First-principles data

4H-SiC [P63mc], interstitial Ti, 4H polytype, charge +2, spin 1, about C3v symmetry, nucleus: C with 4 Si at 1.87 to 2.05 Å and 1 Ti at 2.09 Å, 2.09 Å from the atom with the most spin, mean of 3 alike; DD-PBE0 on HSE06 geometries; ¹³C isotropic hyperfine parameter a<sub>iso</sub>: -2.43 MHz; ¹³C anisotropic hyperfine parameter b (A∥ = a + 2b): -1.46 MHz; net spin within the atom's Voronoi cell: 0.096 electrons